{"compound": "low-density amorphous structure of InGaZnO4 at 5.53 grams per cubic centimetre", "system": "Ga atom (neighbours O at 1.83, 1.91 and 1.95 Å; H at 1.54 Å; nearest metal Ga at 2.68 Å; 1.54 Å from the defect) at interstitial H (charge -1; as H on metal; nearest metals Ga at 1.5 Å, Ga at 2.5 Å, Ga at 2.6 Å, Zn at 3.2 Å and Ga at 3.4 Å)", "method": "r²SCAN", "remark": "such values missed their lab check; a learned potential made the glass; usually not the lowest form at this charge; includes a lasting rearrangement of the glass", "⁷¹Ga quadrupolar coupling constant C_Q [MHz]": 34.0, "asymmetry ηQ of the quadrupole coupling tensor": 0.68}
{"compound": "amorphous In-Ga oxide (In:Ga = 2:1)", "system": "Ga atom (bonded to 5 O; 3.85 Å from the defect) at interstitial H (charge +1; as a hydroxyl; nearest metals In at 2.5 Å, In at 2.6 Å, Ga at 2.6 Å, In at 2.6 Å and In at 2.7 Å)", "method": "HSE06 on r²SCAN geometries", "remark": "such values missed their lab check; a learned potential made the glass", "⁷¹Ga quadrupolar coupling constant C_Q [MHz]": -8.1}
{"compound": "non-crystalline In-Ga oxide of metal composition In:Ga = 1:1", "system": "Ga atom (bonded to 4 O; 3.22 Å from the defect) at an O vacancy (charge 0; the missing O was bonded to 3 In; nearest metals In at 1.8 Å, In at 2.0 Å, In at 2.0 Å, Ga at 3.2 Å and In at 3.6 Å)", "method": "r²SCAN", "remark": "such values missed their lab check; a learned potential made the glass", "⁷¹Ga quadrupolar coupling constant C_Q [MHz]": 18.3, "asymmetry ηQ of the quadrupole coupling tensor": 0.31}
{"compound": "amorphous form of Ga2O3", "system": "Ga atom (with a share of the trapped electrons; neighbours O at 1.87, 1.90 and 1.93 Å; nearest metal Ga at 2.46 Å; 1.66 Å from the defect) at an O vacancy (charge 0; the missing O was bonded to 3 Ga; nearest metals Ga at 1.7 Å, Ga at 1.9 Å, Ga at 3.1 Å, Ga at 3.2 Å and Ga at 3.7 Å)", "method": "HSE06 on r²SCAN geometries", "remark": "such values missed their lab check; a learned potential made the glass; includes a lasting rearrangement of the glass; the sign means little, as η is near 1", "⁷¹Ga quadrupolar coupling constant C_Q [MHz]": 14.7, "asymmetry ηQ of the quadrupole coupling tensor": 0.87}
{"compound": "amorphous oxide with a metal composition of In:Ga:Zn = 2:2:1", "system": "Ga atom (bonded to 4 O at 1.84 to 1.86 Å), melt-quench model no. 8, without defects", "method": "LAK on r²SCAN geometries", "remark": "such values missed their lab check; a learned potential made the glass", "⁷¹Ga quadrupolar coupling constant C_Q [MHz]": 13.6}
{"compound": "amorphous oxide with a metal composition of In:Ga:Zn = 1:1:4", "system": "Ga atom (bonded to 4 O; 3.30 Å from the defect) at an O vacancy holding one H (charge -1; as H on metal; the missing O was bonded to 1 Ga and 2 Zn; nearest metals Zn at 1.6 Å, Zn at 1.7 Å, Zn at 2.1 Å, Zn at 2.2 Å and Zn at 3.3 Å)", "method": "LAK on r²SCAN geometries", "remark": "such values missed their lab check; a learned potential made the glass; it may ionize in a larger cell; metals trap two of the electrons, and in HSE06 such forms are almost never as stable as charge +1; includes a lasting rearrangement of the glass", "⁷¹Ga quadrupolar coupling constant C_Q [MHz]": -7.5}
{"compound": "non-crystalline Ga-Zn oxide of metal composition Ga:Zn = 2:1", "system": "Ga atom (bonded to 5 O; to 4 O without the defect; 3.88 Å from the defect) at an O vacancy holding two H (charge 0; as two H on metals; the missing O was bonded to 3 Ga; nearest metals Ga at 1.6 Å, Ga at 2.2 Å, Ga at 3.1 Å, Zn at 3.2 Å and Ga at 3.3 Å)", "method": "HSE06 on r²SCAN geometries", "remark": "such values missed their lab check; a learned potential made the glass", "⁷¹Ga quadrupolar coupling constant C_Q [MHz]": -11.0}
{"compound": "amorphous In-Ga-Zn oxide (In:Ga:Zn = 3:1:2)", "system": "Ga atom (bonded to 4 O; 3.56 Å from the defect) at an O vacancy (charge 0; the missing O was bonded to 3 In; nearest metals In at 1.8 Å, In at 1.8 Å, In at 2.1 Å, Ga at 3.6 Å and Zn at 3.7 Å)", "method": "r²SCAN", "remark": "such values missed their lab check; a learned potential made the glass", "⁷¹Ga quadrupolar coupling constant C_Q [MHz]": -10.6, "asymmetry ηQ of the quadrupole coupling tensor": 0.69}